Task: estimate the DD-PBE0 on HSE06 geometries result for a pair made of a substitutional Sr impurity at the Hf site and a substitutional S impurity at the O site (Sr_Hf–S_O) in m-HfO2 (charge +1, spin 1/2, on the O site with 3 Hf at a mean 2.08 Å, about C1 symmetry, nucleus: Hf with 6 O at 2.02 to 2.21 Å and 1 S at 2.49 Å, 2.49 Å from the atom with the most spin) (remark: this charge is never the stable one).
Answer: net spin on the atom (in its Voronoi cell) 0.001 electrons

Q: What does HSE give for a substitutional Ir impurity at the Si site (Ir_Si) in 4H-SiC [P63mc, no. 186] (4H polytype, charge -1, spin 1, on the hexagonal site of Si, about Cs symmetry, nucleus: Si with 4 C at 1.85 to 1.90 Å, 3.08 Å from the atom with the most spin, mean of 2 alike) (remark: the ground state is unsure)?
A: The net spin on the atom (in its Voronoi cell) is 0.038 electrons, the net s spin on the atom (in its PAW sphere) is 0.002 electrons, the net p spin on the atom (in its PAW sphere) is 0.002 electrons and the net d spin on the atom (in its PAW sphere) is 0.009 electrons.